Computed values

wurtzite gallium nitride, silicon dopant on a nitrogen site, overall spin moment 1 μB when the defect charge is +2, 2 μB when it is +1, metastable arrangement when it is +2
functional: DD-r²SCAN
remark: one charge is never the lowest (negative U); the same atoms are lower as another defect; such values missed their lab check
vertical emission energy for recombination of a conduction band electron with the defect in charge state +2: 2.47 eV
vertical absorption energy for exciting an electron from the defect at charge +1 to the conduction band: 3.49 eV
vertical optical emission energy, defect to valence band, charge +1 before capture: 0.20 eV
vertical photoionization energy for hole emission from charge state +2: 1.22 eV

β-Si3N4 [P63/m], Mn on Si's site, net spin 4 μB at charge -1 and 5 μB at charge -2
functional: r2SCAN meta-GGA
remark: such energies were too low in their lab check
vertical emission energy for recombination of a conduction band electron with the defect in charge state -1: 1.65 eV
vertical absorption energy for exciting an electron from the defect at charge -2 to the conduction band: 3.12 eV
vertical optical emission energy, defect to valence band, charge -2 before capture: 1.87 eV
vertical photoionization energy for hole emission from charge state -1: 3.34 eV

baddeleyite-type hafnium oxide, iridium at an interstitial site, overall spin moment 1 μB when the defect charge is 0, 0 μB when it is -1, metastable arrangement when it is 0
functional: DD-r²SCAN
remark: one charge is never the lowest (negative U); such values missed their lab check
vertical emission energy for recombination of a conduction band electron with the defect in charge state 0: 1.48 eV
vertical absorption energy for exciting an electron from the defect at charge -1 to the conduction band: 3.74 eV

c-silicon, arsenic at an interstitial site, spin state with total moment 0 μB for defect charge +3 and 1 μB for defect charge +2
functional: HSE06 hybrid DFT
remark: the same atoms are lower as another defect; it has rearranged away from the named sites; one charge is never the lowest (negative U); such energies were too low in their lab check
vertical emission energy for recombination of a conduction band electron with the defect in charge state +3: 0.65 eV
vertical photoionization energy for hole emission from charge state +3: 0.49 eV

4H-SiC [P63mc], interstitial Au, net spin 0 μB at charge +1 and 1 μB at charge 0, in a metastable form at charge +1
functional: DD-r²SCAN
remark: one charge is never the lowest (negative U); such values missed their lab check
vertical emission energy for recombination of a conduction band electron with the defect in charge state +1: 0.66 eV
vertical absorption energy for exciting an electron from the defect at charge 0 to the conduction band: 2.15 eV
vertical optical emission energy, defect to valence band, charge 0 before capture: 1.36 eV
vertical photoionization energy for hole emission from charge state +1: 2.84 eV

alpha-quartz silica, arsenic dopant on a silicon site, spin state with total moment 0 μB for defect charge +1 and 1 μB for defect charge 0
functional: DD-r²SCAN
remark: one charge is never the lowest (negative U); such values missed their lab check
vertical emission energy for recombination of a conduction band electron with the defect in charge state +1: 1.40 eV
vertical absorption energy for exciting an electron from the defect at charge 0 to the conduction band: 7.51 eV
vertical optical emission energy, defect to valence band, charge 0 before capture: 3.07 eV
vertical photoionization energy for hole emission from charge state +1: 9.18 eV

HfZrO4 [Pc], vacancy of O, on the O site with 2 Hf + 1 Zr neighbours at a mean 2.11 Å, net spin 0 μB at charge +2 and 1 μB at charge +1
functional: DD-r²SCAN
remark: the host also self-traps holes; such values missed their lab check
vertical optical emission energy, defect to valence band, charge +1 before capture: 2.89 eV
vertical photoionization energy for hole emission from charge state +2: 5.31 eV

beta-gallium oxide, tellurium dopant on an oxygen site, O site surrounded by 3 Ga atoms averaging 1.91 Å away, m_tot(q = +3) = 1 μB, m_tot(q = +2) = 0 μB
functional: DD-r²SCAN
remark: one charge is never the lowest (negative U); such values missed their lab check
vertical emission energy for recombination of a conduction band electron with the defect in charge state +3: 2.21 eV
vertical absorption energy for exciting an electron from the defect at charge +2 to the conduction band: 4.57 eV

alpha-alumina, ruthenium dopant on an aluminum site, spin state with total moment 2 μB for defect charge +1 and 1 μB for defect charge 0
functional: DD-r²SCAN
remark: such values missed their lab check
vertical emission energy for recombination of a conduction band electron with the defect in charge state +1: 5.41 eV
vertical absorption energy for exciting an electron from the defect at charge 0 to the conduction band: 7.57 eV
vertical optical emission energy, defect to valence band, charge 0 before capture: 2.57 eV
vertical photoionization energy for hole emission from charge state +1: 4.74 eV

m-zirconia, osmium dopant on a zirconium site, overall spin moment 0 μB when the defect charge is -2, 1 μB when it is -3, metastable arrangement when it is -2
functional: HSE06 hybrid DFT
remark: a lower electronic state was found; one charge is never the lowest (negative U); the host also self-traps holes; such energies were too low in their lab check
vertical optical emission energy, defect to valence band, charge -3 before capture: 2.75 eV
vertical photoionization energy for hole emission from charge state -2: 4.58 eV